SnTlCsBr6 (P312, No. 149) / r²SCAN+rVV10 / field gradient Vzz (Sn) -0.043 ×10²¹ V/m² / field gradient's asymmetry (Sn) 0.00 / field gradient Vzz (Br) 38.6 ×10²¹ V/m² / field gradient's asymmetry (Br) 0.16 / quadrupole coupling size (Br) 288 MHz / highest NQR line (Br) 145 MHz
Bi5TiNbWO15 (C2) / r2SCAN / electron mass (along b) 0.72 m_e / electron mass (along c) 2.1 m_e